{"formula": "o-HfO2", "sg": "Pca2_1", "case": "Ta_Hf-La_Hf complex, charge +1, spin 1/2, about C1 symmetry, nucleus: O with 1 O at 2.07 Å, 2 Hf at 2.08 to 2.09 Å and 1 La at 2.31 Å, with the most spin", "xc": "HSE06", "remark": "a lower, rearranged state exists; the electron may be partly the host's own", "net p spin on the atom (in its PAW sphere) [electrons]": 0.451}
{"formula": "monoclinic ZrO2", "sg": "P21/c", "case": "Ge on Zr's site next to Ti on Zr's site, charge +1, spin 1/2, about C1 symmetry, nucleus: O with 3 Zr at 2.12 to 2.22 Å and 1 Ti at 2.37 Å, 2.51 Å from the atom with the most spin", "xc": "HSE06", "remark": "a lower, rearranged state exists", "net p spin on the atom (in its PAW sphere) [electrons]": 0.016}
{"formula": "beta-Ga2O3", "sg": "C2/m", "case": "Se_O, charge +3, spin 1/2, on the O site with 3 Ga at a mean 1.91 Å, about C1 symmetry, nucleus: O with 3 Ga at 1.87 to 2.00 Å, 2.57 Å from the atom with the most spin", "xc": "HSE06", "remark": "this charge is never the stable one", "net p spin on the atom (in its PAW sphere) [electrons]": 0.123}
{"formula": "c-BN", "case": "C_N-C_B complex, charge +1, spin 1/2, about Cs symmetry, nucleus: N with 1 C at 1.52 Å and 3 B at 1.58 to 1.60 Å, 2.43 Å from the atom with the most spin", "xc": "HSE06", "net p spin on the atom (in its PAW sphere) [electrons]": 0.024}